Calculated properties

With LDA, we obtain for perovskite SrHfO3 with 1 La for Sr and 1 Na for Sr in 8 formula units (lowest arrangement found, stress-free, space group Pm, pseudocubic axes a ≤ b ≤ c, single domain at 0 K and fixed strain) (remark: the same calculation in r2SCAN+rVV10 missed its lab check) a lowest principal static dielectric constant of 25.5, a principal static dielectric constant ε_2 (ε_1 ≤ ε_2 ≤ ε_3) of 27.8 and an ε_static (largest eigenvalue) of 31.5.
Calculations on a superlattice of alternating (110) layers of perovskite SrTiO3 and SrHfO3 (3 and 1 cation planes in turn, stress-free, space group P21, pseudocubic axes a ≤ b, single domain at 0 K and fixed strain) with r²SCAN+rVV10 with PBEsol's Born charges and ε∞ (remark: this method missed its lab check; the cell is polar, so this may be a frozen ferroelectric's response; omits the quantum motion that keeps real SrTiO3 non-polar) yield a lowest principal static dielectric constant of 40.2, a principal static dielectric constant ε_2 (ε_1 ≤ ε_2 ≤ ε_3) of 77.3 and an ε_static (largest eigenvalue) of 117.
Calculations on perovskite BaZrO3 with 1 Zr replaced by Y and 1 O by F in a supercell of 8 formula units (lowest arrangement found, stress-free, space group Cm, pseudocubic axes a ≤ b ≤ c, single domain at 0 K and fixed strain) with r²SCAN+rVV10 with PBEsol's Born charges and ε∞ (remark: this method missed its lab check; the cell is polar, so this may be a frozen ferroelectric's response) yield a lowest principal static dielectric constant of 38.8, a principal static dielectric constant ε_2 (ε_1 ≤ ε_2 ≤ ε_3) of 44.4 and an ε_static (largest eigenvalue) of 47.3.
Calculations on perovskite CaTiO3 with 1 Ca replaced by Na and 1 O by F in a supercell of 8 formula units (lowest arrangement found, stress-free, space group Pm, pseudocubic axes a ≤ b ≤ c, single domain at 0 K and fixed strain) with LDA (remark: the same calculation in r2SCAN+rVV10 missed its lab check; the perovskite cell's tilts and polarity may come from its cation order; functionals disagree over twofold along one direction; the cell is polar, so this may be a frozen ferroelectric's response; r2SCAN+rVV10 overestimates undoped CaTiO3's permittivity) yield a lowest principal static dielectric constant of 80.9, a principal static dielectric constant ε_2 (ε_1 ≤ ε_2 ≤ ε_3) of 134 and an ε_static (largest eigenvalue) of 137.
With LDA, we obtain for a rutile TiO2 supercell (16 formula units) containing 1 interstitial H plus 1 Er substituting for Ti (lowest arrangement found, stress-free, space group P1, the ideal rutile cell's axes a ≤ b, single domain at 0 K and fixed strain) (remark: the same calculation in r2SCAN+rVV10 missed its lab check; the rutile cell can't hold a distortion that may lower it; the cell is polar, so this may be a frozen ferroelectric's response; undoped rutile TiO2 comes out much too soft) a lowest principal static dielectric constant of 137, a principal static dielectric constant ε_2 (ε_1 ≤ ε_2 ≤ ε_3) of 170 and an ε_static (largest eigenvalue) of 262.
With PBEsol, we obtain for (In, Cl) co-doped anatase TiO2 (1 In_Ti + 1 Cl_O in 16 f.u.) (lowest arrangement found, stress-free, space group Pm, the ideal anatase cell's axes a ≤ b, single domain at 0 K and fixed strain) (remark: the same calculation in r2SCAN+rVV10 missed its lab check; the cell is polar, so this may be a frozen ferroelectric's response) a lowest principal static dielectric constant of 26.6, a principal static dielectric constant ε_2 (ε_1 ≤ ε_2 ≤ ε_3) of 62.9 and an ε_static (largest eigenvalue) of 113.